Simulation summary

compound  symmetry  system  functional  remark  result
SrMnSn  P4/nmm  lattice parameters set to BaMnSn values  r2SCAN+rVV10  -  maximum zone-centre phonon frequency ω_max of the modelled cell 175.6 1/cm; maximum local spin moment 4.426 μB
CaZnMg2O4  Pmm2  -  r2SCAN+D3(BJ)-ATM  -  maximum zone-centre phonon frequency ω_max of the modelled cell 585.1 1/cm; excess enthalpy over a mechanical mixture of Pmmn CaMgO2 and Pmmn ZnMgO2 32.64 meV per atom
Mg2CdHgSe4  I-4  -  HSE06 hybrid DFT  -  maximum zone-centre phonon frequency ω_max of the modelled cell 287.3 1/cm; excess enthalpy over a mechanical mixture of I-42d MgHgSe2 and I-42d MgCdSe2 0.275 meV per atom
ScInAlGaN4  Cm  -  HSE06 hybrid DFT  -  maximum zone-centre phonon frequency ω_max of the modelled cell 695.0 1/cm
tin monoarsenide  C2/m  -  rVV10  -  maximum zone-centre phonon frequency ω_max of the modelled cell 210.8 1/cm
gallium monophosphide  P42/mnm  -  r2SCAN meta-GGA  -  maximum zone-centre phonon frequency ω_max of the modelled cell 398.6 1/cm
Zr4Nb4Al3Ga  Amm2  -  PET-MAD-S 1.6 (machine-learned potential)  -  maximum zone-centre phonon frequency ω_max of the modelled cell 316.0 1/cm
SnPb3S2Se2  Cm  -  MACE-MPA-0 (machine-learned potential)  -  maximum zone-centre phonon frequency ω_max of the modelled cell 191.0 1/cm; excess enthalpy over a mechanical mixture of C2/m Pb2SSe and C2/m Sn2SSe 2.265 meV per atom
CaZn5Te6  P-31m  -  PET-OMat-S (machine-learned potential)  -  maximum zone-centre phonon frequency ω_max of the modelled cell 204.5 1/cm
KAlBiH  P3m1  -  HSE06 hybrid DFT  -  maximum zone-centre phonon frequency ω_max of the modelled cell 1593 1/cm
PtMg2  Fm-3m  -  PET-OMat-S (machine-learned potential)  -  maximum zone-centre phonon frequency ω_max of the modelled cell 280.4 1/cm
θ-manganese mononitride  I4/mmm  -1.5% axial strain in the [110] direction  MACE-MPA-0 (machine-learned potential)  -  maximum zone-centre phonon frequency ω_max of the modelled cell 339.4 1/cm; strain energy 0.982 meV per atom; uniaxial stress (tension positive) -2.366 GPa
Tl2PtBr4Cl2  I4/mmm  -  PET-OMAD-S (machine-learned potential)  -  maximum zone-centre phonon frequency ω_max of the modelled cell 331.0 1/cm
HfTiZrNi4Sb4  I-4  -  r2SCAN meta-GGA  -  maximum zone-centre phonon frequency ω_max of the modelled cell 258.4 1/cm; excess enthalpy over a mechanical mixture of I-42m Hf2ZrNi4Sb4 and I-42m Ti2ZrNi4Sb4 1.982 meV per atom
Rb2AgCl7  I4/mmm  -  DFT (PBEsol)  -  maximum zone-centre phonon frequency ω_max of the modelled cell 355.4 1/cm
YSc3Ag6  Amm2  -  PET-MAD-S 1.6 (machine-learned potential)  -  maximum zone-centre phonon frequency ω_max of the modelled cell 208.5 1/cm; excess enthalpy over a mechanical mixture of I4/mmm Sc2Ag3 and I4/mmm Y2Ag3 11.46 meV per atom
CsLiTeBrCl5  P1  -  r2SCAN meta-GGA  -  maximum zone-centre phonon frequency ω_max of the modelled cell 298.8 1/cm; excess enthalpy over a mechanical mixture of P312 CsLiTeCl6 and P312 CsLiTeBr6 -1.836 meV per atom
Sn2Si3Ge3  Cm  -  r2SCAN meta-GGA  -  maximum zone-centre phonon frequency ω_max of the modelled cell 380.8 1/cm; excess enthalpy over a mechanical mixture of Imm2 SnSi3 and Imm2 SnGe3 10.05 meV per atom
Sn7Ge  I-42m  -  GFN1-xTB (tight binding)  doubtful  maximum zone-centre phonon frequency ω_max of the modelled cell 261.7 1/cm; alloy formation energy referenced to the I41/amd phases of tin and germanium -286.0 meV per atom
LiNi2As2  Fmmm  -  PET-OMat-S (machine-learned potential)  -  maximum zone-centre phonon frequency ω_max of the modelled cell 260.9 1/cm
Ca2CdPd2  C2/m  -  PET-OMAD-S (machine-learned potential)  -  maximum zone-centre phonon frequency ω_max of the modelled cell 208.6 1/cm
Lu3InGaN5  Imm2  -  SevenNet-0+D3(BJ) (machine-learned potential)  -  maximum zone-centre phonon frequency ω_max of the modelled cell 534.5 1/cm
BiSbS2O6F2  Pm  -  SevenNet-0 (machine-learned potential)  -  maximum zone-centre phonon frequency ω_max of the modelled cell 892.3 1/cm
As5P3  P1  -  r2SCAN+D3(BJ)  -  maximum zone-centre phonon frequency ω_max of the modelled cell 372.4 1/cm; alloy formation energy referenced to the Cmce phases of phosphorus and arsenic 36.21 meV per atom
Hf3ZrSb2  C2/m  -  r2SCAN meta-GGA  doubtful: differences from other cells or methods may come from unequal k-meshes, smearings or other settings  maximum zone-centre phonon frequency ω_max of the modelled cell 253.3 1/cm
zinc-blende beryllium selenide  F-43m  -  DFT (PBEsol)  -  maximum zone-centre phonon frequency ω_max of the modelled cell 610.3 1/cm
Ca3CdF8  Pm-3m  -  r2SCAN meta-GGA  -  maximum zone-centre phonon frequency ω_max of the modelled cell 403.0 1/cm; excess enthalpy over a mechanical mixture of Fm-3m CaF2 and Fm-3m CdF2 1.888 meV per atom
Zr2CuPdAl2  C2/m  -  SevenNet-l3i5 (machine-learned potential)  -  maximum zone-centre phonon frequency ω_max of the modelled cell 419.3 1/cm; excess enthalpy over a mechanical mixture of Imma ZrCuAl and Imma ZrPdAl -9.643 meV per atom
ZnCdAt4  P2/m  -  r2SCAN+D3(BJ)  -  maximum zone-centre phonon frequency ω_max of the modelled cell 134.7 1/cm; excess enthalpy over a mechanical mixture of P-3m1 CdAt2 and P-3m1 ZnAt2 7.680 meV per atom
WO3  P4/nmm  -1.2% biaxial strain in the (100) plane  PET-OMAD-S (machine-learned potential)  -  maximum zone-centre phonon frequency ω_max of the modelled cell 1033 1/cm; strain energy 3.120 meV per atom; average of the two in-plane principal stresses (tension taken as positive) -3.082 GPa
FrCsAt2  P4/mmm  -  r2SCAN meta-GGA  -  maximum zone-centre phonon frequency ω_max of the modelled cell 52.86 1/cm; excess enthalpy over a mechanical mixture of Pm-3m FrAt and Pm-3m CsAt 1.108 meV per atom
ZnCdSSe  Cm  -  Stillinger-Weber (force field)  -  maximum zone-centre phonon frequency ω_max of the modelled cell 428.3 1/cm; excess enthalpy over a mechanical mixture of Cm Cd2SSe and Cm Zn2SSe 15.90 meV per atom